Computed values

Compound; Symmetry; System; Functional; Remark; Result; measured
monoclinic AlGaIn2N3P; Cm, no. 8; -; r²SCAN; -; average distance from the P site to its 4 nearest neighbors 2.352 angstrom; -
TiO2; Pmn21; on the lattice of HfO2; DD-RSH-CAM+SOC; -; calculated band gap 4.00 eV; unstrained TiO2 (anatase, I41/amd): band gap 3.2 eV
tetragonal Ir2PdSi2; P4/mbm, no. 127; -; PBEsol; -; "elastic stiffness c33 515.0 GPa; elastic stiffness c44 61.95 GPa; Poisson's ratio (Hill) 0.362; longitudinal wave speed c_L in a polycrystal 5.221 km s⁻¹; polycrystalline transverse sound velocity 2.428 km s⁻¹; Debye temperature from elastic wave velocities 341.3 K"; -
GaAlB2As4; Cm; -; TASK; doubtful; CBM effective mass 0.33 m_0; -
triclinic CsH4Rb3Se4; P1, no. 1; -; AM05; -; enthalpy of formation -0.82 eV per atom; -
Cd2Hg3STe4; Cm; -0.8% uniaxial strain along [010]; r²SCAN; without LO-TO splitting; highest optical phonon frequency at Γ 254 cm-1; -
monoclinic GaIn3SSe3; Cm, no. 8; at 2 GPa; PET-MAD-S 1.6+D3(BJ) (machine-learned potential); -; atomic volume 25.8 Å3/atom; -
monoclinic hafnium triselenide (HfSe3); P2_1/m, no. 11; -; LDA; -; mean density of states in a window of roughly ±0.4 eV centred on E_F 0.240 states/eV per atom; -
PbCd2Se3; P3m1; -; r²SCAN; -; atomic volume 32.1 Å3/atom; -
monoclinic ordered PtS0.5Se1.5; Cm, no. 8; at 2 GPa; rVV10; -; atomic volume 20.3 Å3/atom; -
K2NaLiZn2Se4; C222; -; PET-OMat-S (machine-learned potential); -; atomic volume 25.5 Å3/atom; -
Mg4SSe3; Pm-3m; +1.6% uniaxial strain along [110], other dimensions held; DSH; -; calculated band gap 2.97 eV; -